Simulation summary

ωB97M-V//ωB97X-D3(BJ) predicts that the gas-phase dissociation HfCl3(OAc)⁺ → HfCl3⁺ + OAc (remark: not checked against measurements) has a dissociation energy (T = 0 K) of 3.20 eV.
PBEsol on HSE06 geometries gives interstitial H (charge +1; 1.4 Å into the amorphous SiO2 from the interface; nearest its centre are H at 0.0 Å, O at 1.0 Å and O at 2.3 Å) in a stack of SiO₂ on strained Si₀.₇₅Ge₀.₂₅(001) lattice-matched in plane to Si (remark: atoms' shifts narrowly missed their lab check; one small model of the interface; the alloy is an ordered stand-in) an initial-state O 1s BE with the defect minus that without it, for one atom 3.1 Å from the defect center of 0.88 eV, an initial-state Si 2p BE with the defect minus that without it, for one atom 3.2 Å from the defect center of 0.50 eV, an initial-state Si 2p BE with the defect minus that without it, for one atom 3.3 Å from the defect center of 0.51 eV, a defect-induced O 1s core-level binding energy shift (initial-state approximation, single atom at 3.4 Å from the defect centre, lower-valued of 2 groups there) of 0.50 eV, a change in O 1s binding energy on introducing the defect (initial-state model, single atom, higher in value of 2 kinds of site 3.4 Å from the defect centre) of 0.86 eV and an initial-state Si 2p BE with the defect minus that without it, for one atom 3.4 Å from the defect center of 0.51 eV.
HSE06-D3(BJ)//r²SCAN+rVV10 predicts that the reaction CH3O3S* + H2 → MeSO3H + H* at a full inhibitor layer of methanesulfonic acid (bound by MeSO3H + NH2* → CH3SO3* + NH3; 3.4 per nm²) on amorphous Si₃N₄ with 4.3×10¹⁴ cm⁻² NH₂ and 4.3×10¹⁴ cm⁻² NH (1.16 nm² of surface per supercell) (remark: r2SCAN+rVV10 missed its lab check on layers' densities and losses; its edge-sharing tetrahedra may be unusually reactive; one patch of a glass that a learned potential made; the slab has a lower form) has a transition-state energy relative to the adsorbed state of 2.09 eV, a saddle-point energy relative to the isolated reactants of 2.01 eV, an E(adsorbed products) − E(separated reactants) of 0.87 eV, an overall reaction energy, separated reactants to separated products of 1.61 eV and a desorption energy of the gaseous by-product of 0.75 eV.
rev-vdW-DF2 predicts that the reaction Ru(C2H5)Cp(CO)2(g) + 16 O3(g) → Ru(s) + 9 CO2(g) + 5 H2(g) + 16 O2(g) (remark: this method missed its lab check, putting depositions too far uphill) has a ΔE_rxn (electronic) of -53.15 eV, a ΔG_rxn (200 °C, each gas at 1 bar) of -61.96 eV, a ΔG_rxn (300 °C, each gas at 1 bar) of -63.68 eV and a ΔG_rxn (400 °C, each gas at 1 bar) of -65.37 eV.
PBEsol on r²SCAN+rVV10 geometries predicts that a free-standing (110) film of 8 cation layers cut from polar orthorhombic (Pca21) Hf0.5Zr0.5O2 (polar axis c, Hf and Zr in alternate planes, with 1 NH3 taken up on each face per 37 Å² cell) (remark: not checked against measurements) has an E_surf (mean of both faces, relative to the crystal and free NH3 at 0 K) of 0.98 J m⁻², an energy above the monoclinic bulk (space group P21/c), with NH₃ referenced to the free molecule at 0 K of 337.3 meV per cation, a polymorph energy of the bulk from which the slab was cut, measured from the monoclinic (P21/c) bulk of 55.8 meV per cation and an adsorption energy per NH₃ relative to the bare film (negative if favorable) of -1.404 eV.
PBEsol on rescaled r²SCAN geometries predicts that a freestanding NW (wire axis ∥ [111], D = 0.57 nm) of Cu (space group Fm3̄m, cubic) (14 atoms in one repeat length) (remark: not checked against measurements) has a formation energy per atom relative to the parent bulk crystal at 0 K of 1.045 eV/atom and a (E − E_bulk)/A at 0 K (A the nominal surface area) of 2.12 J m⁻².
r²SCAN-D4//ωB97X-D3(BJ) predicts that the reaction RuO₂(OH)₂(g) + e⁻ → RuO(OH)₂⁺(g) + O⁻(g) + e⁻ (remark: not checked against measurements) has a minimum energy thermochemically required for the reaction at 0 K of 12.12 eV.
DD-r²SCAN predicts that copper replacing silicon in zinc blende Si₀.₅Ge₀.₅ (space group F4̄3m, cubic) (ordered alloy, ground-state structure in each charge state) (remark: the spin is unsure; not checked against measurements) has a one third of the trace of the isotropic elastic dipole tensor, Tr(P)/3, in the 0 charge state (positive if the defect expands the lattice) of -0.5 eV.